DFT results

ωB97M-V//r2SCAN+rVV10 gives the reaction Hf(hfac)2* + F* + Hhfac(g) → Hf(hfac)3* + HF(g) at a top Hf atom (originally bonded to already come out onto the surface, 6.3 Å from its site, and has 6 F) on fluorinated (1̄11) facet of m-HfO₂ carrying 18.3 F per square nanometre (reconstructed surface, 1.31 nm² cell) (remark: not checked against measurements; crowded by its periodic images; the surface has many rebuilt forms, and lower ones may exist; the surface is metastable, as it has a lower form) a reaction energy of the ligand's uptake of 0.28 eV.
r2SCAN+rVV10 predicts that the reaction Al* + F* + HCl(g) → AlCl* + HF(g) at a top Al atom (originally bonded to 2 O and 2 F) on amorphous Al2O3 with 7.2 F per nm² (1.11 nm² cell) (remark: not checked against measurements; one patch of a glass that a learned potential made; the surface is metastable, as it has a lower form) has a reaction energy of the ligand's uptake of 0.24 eV.
HSE06-D3(BJ)//r2SCAN+rVV10 predicts that the reaction In* + F* + H(Me2amd)(g) → In(Me2amd)* + HF(g) (Me2amd = N,N'-dimethylacetamidinate) at a top In atom (originally bonded to 3 O and 3 F) on F-covered bixbyite In₂O₃(111) with 3.4 F atoms per nm² (1.78 nm^2 surface supercell) (remark: not checked against measurements; a state may be metastable) has a reaction energy of the ligand's uptake of -0.02 eV.
ωB97M-V//r2SCAN+rVV10 gives the reaction Sn(HCOO)3* + HCOOH(g) → Sn(HCOO)4* + H* (on O) at a top Sn atom (originally bonded to 5 O) on clean SnO₂(110) (rutile) (1.29 nm^2 surface supercell) (remark: not checked against measurements; a state may be metastable; sensitive to the slab's thickness; the last uptake includes an O atom's return to its site) a reaction energy of the ligand's uptake of 0.08 eV.
rev-vdW-DF2//r2SCAN+rVV10 predicts that the reaction NiCl2(NMe3)* + NMe3(g) → NiCl2(NMe3)2* at a top Ni atom (originally bonded to 5 O) on NiO(100) at zero adsorbate coverage (1.38 nm^2 surface supercell) (remark: not checked against measurements) has a reaction energy of the ligand's uptake of -0.29 eV.
RPBE//r2SCAN+rVV10 gives the reaction Ga(OiPr)* + F* + iPrOH(g) → Ga(OiPr)2* + HF(g) at a top Ga atom (originally bonded to 3 F and 2 O) on fluorinated β-phase Ga₂O₃(010) with 11.6 F per square nanometre (1.37 nm^2 surface supercell) (remark: not checked against measurements; a state may be metastable; the surface is metastable, as it has a lower form) a reaction energy of the ligand's uptake of 0.67 eV.
r2SCAN+rVV10 predicts that the reaction Sc* + F* + C2H6(g) → Sc(C2H5)* + HF(g) at a top Sc atom (originally bonded to 5 F) on ScF3(100) at its fivefold site (1.62 nm² cell) (remark: not checked against measurements) has a reaction energy of the ligand's uptake of 2.96 eV.
rev-vdW-DF2//r2SCAN+rVV10 gives the reaction HfI* + F* + HI(g) → HfI2* + HF(g) at a top Hf atom (originally bonded to 6 F) on (100) facet of HfF₄ (1.52 nm^2 surface supercell) (remark: not checked against measurements; a state may be metastable) a reaction energy of the ligand's uptake of 0.59 eV.
rev-vdW-DF2//r2SCAN+rVV10 predicts that the reaction Cu(acac)* + Hacac(g) → Cu(acac)2* + 0.5 H2(g) at the added Cu atom (originally bonded to 3 Cu) on Cu(111) with a single adatom (1.37 nm^2 surface supercell) (remark: not checked against measurements; crowded by its periodic images) has a reaction energy of the ligand's uptake of -0.22 eV.
HSE06-D3(BJ)//r2SCAN+rVV10 gives the reaction Al(CO)* + CO(g) → Al(CO)2* at a top Al atom (originally bonded to 4 F and 2 O) on amorphous-state AlOF (reconstructed surface, 1.39 nm² cell) (remark: not checked against measurements; a state may be metastable; one site of one small amorphous model) a reaction energy of the ligand's uptake of 1.02 eV.
RPBE//r2SCAN+rVV10 gives the reaction Hf* + F* + Hhfac(g) → Hf(hfac)* + HF(g) at a top Hf atom (originally bonded to 6 F) on amorphous-state HfF₄ (1.39 nm^2 surface supercell) (remark: not checked against measurements; one site of one small amorphous model) a reaction energy of the ligand's uptake of 0.18 eV.
RPBE//r2SCAN+rVV10 gives the reaction Si* + F* + HNMe2(g) → Si(NMe2)* + HF(g) at a top Si atom (originally bonded to 3 O and 1 F) on α-cristobalite SiO2(101) with 4.9 F per nm² (1.63 nm² cell) (remark: not checked against measurements) a reaction energy of the ligand's uptake of 1.00 eV.
RPBE//r2SCAN+rVV10 gives the reaction Hf(hfac)3* + F* + Hhfac(g) → Hf(hfac)4* + HF(g) at a top Hf atom (originally bonded to 5 F and 1 O) on amorphous-phase HfO₂, θ(F) = 6.7 nm⁻² (1.19 nm^2 surface supercell) (remark: not checked against measurements; a state may be metastable; crowded by its periodic images; one patch of a glass that a learned potential made; the surface is metastable, as it has a lower form) a reaction energy of the ligand's uptake of 3.84 eV.
RPBE//r2SCAN+rVV10 predicts that the reaction Mg(py)* + pyridine(g) → Mg(py)2* (py = pyridine) at a top Mg atom (originally bonded to 5 Cl) on (101̄4) facet of MgCl₂ (1.56 nm^2 surface supercell) (remark: not checked against measurements; a state may be metastable) has a reaction energy of the ligand's uptake of 0.42 eV.
rev-vdW-DF2//r2SCAN+rVV10 gives the reaction Mg* + PMe3(g) → Mg(PMe3)* at a top Mg atom (originally bonded to 5 F) on (110) facet of MgF₂ (1.58 nm^2 surface supercell) (remark: not checked against measurements) a reaction energy of the ligand's uptake of -1.24 eV.
ωB97M-V//r2SCAN+rVV10 predicts that the reaction Zr* + pyridine(g) → Zr(py)* (py = pyridine) at a top Zr atom (originally bonded to 6 F) on (1̄11) surface of β-ZrF₄ (1.80 nm^2 surface supercell) (remark: not checked against measurements; a state may be metastable) has a reaction energy of the ligand's uptake of -1.26 eV.
HSE06-D3(BJ)//r2SCAN+rVV10 predicts that the reaction Hf(CH3)* + F* + CH4(g) → Hf(CH3)2* + HF(g) at a top Hf atom (originally bonded to 6 F) on amorphous HfOF2 (1.39 nm² cell) (remark: not checked against measurements; one site of one small amorphous model) has a reaction energy of the ligand's uptake of 2.50 eV.
HSE06-D3(BJ)//r2SCAN+rVV10 predicts that the reaction In(C2H5)2* + F* + Zn(C2H5)2(g) → In(C2H5)3* + ZnF(C2H5)(g) at a top In atom (originally bonded to 6 F) on (011̄2) facet of InF₃ (1.17 nm^2 surface supercell) (remark: not checked against measurements; a ligand is more a radical than an anion; a state may be metastable; electrons also move or pair; its electronic state is in doubt) has a reaction energy of the ligand's uptake of 2.29 eV.
rev-vdW-DF2//r2SCAN+rVV10 gives the reaction Co* + Cl* + Hacac(g) → Co(acac)* + HCl(g) at a top Co atom (originally bonded to 5 Cl) on (101̄4) facet of CoCl₂ (1.49 nm^2 surface supercell) (remark: not checked against measurements) a reaction energy of the ligand's uptake of 0.27 eV.
r2SCAN+rVV10 predicts that the reaction Zn* + F* + HNMe2(g) → Zn(NMe2)* + HF(g) at a top Zn atom (originally bonded to 4 F and 1 O) on fluorinated wurtzite ZnO(10-10), with 11.9 F per nm² (1.34 nm² cell) (remark: not checked against measurements; the surface is metastable, as it has a lower form) has a reaction energy of the ligand's uptake of -0.06 eV.
HSE06-D3(BJ)//r2SCAN+rVV10 predicts that the reaction YCl* + F* + SiCl4(g) → YCl2* + SiFCl3(g) at a top Y atom (originally bonded to 3 O and 3 F) on F-covered bixbyite Y₂O₃(111) with 3.1 F atoms per nm² (1.94 nm^2 surface supercell) (remark: not checked against measurements; a state may be metastable) has a reaction energy of the ligand's uptake of -0.55 eV.
rev-vdW-DF2//r2SCAN+rVV10 predicts that the reaction Zn* + F* + HBr(g) → ZnBr* + HF(g) at a top Zn atom (originally bonded to 5 F) on (110) facet of ZnF₂ (1.65 nm^2 surface supercell) (remark: not checked against measurements) has a reaction energy of the ligand's uptake of -0.44 eV.
ωB97M-V//r2SCAN+rVV10 predicts that the reaction AlBr* + F* + HBr(g) → AlBr2* + HF(g) at the added Al atom (originally bonded to 5 F) on α-AlF₃(011̄2) + 1 AlF₃ (1.92 nm^2 surface supercell) (remark: not checked against measurements; a state may be metastable) has a reaction energy of the ligand's uptake of 0.42 eV.
r2SCAN+rVV10 gives the reaction TiCl3* + F* + HCl(g) → TiCl4* + HF(g) at a top Ti atom (originally bonded to 4 O and 2 F) on anatase TiO₂(101) after fluorination to 10.3 F nm⁻² (1.16 nm^2 surface supercell) (remark: not checked against measurements; a state may be metastable) a reaction energy of the ligand's uptake of 0.33 eV.